Computed values

At the r2SCAN+rVV10 level, Ba2CuSn3 (No. 69) shows a bulk elastic modulus of 44 GPa.
According to DFT (r2SCAN), AgCuNiSnO4 (No. 10) has a bulk elastic modulus of 142 GPa.
At the DFT (r2SCAN) level, BiP5 (P21) shows a bulk elastic modulus of 36 GPa.
According to r2SCAN+rVV10, CdIn4P4S (No. 160) has a bulk elastic modulus of 69 GPa.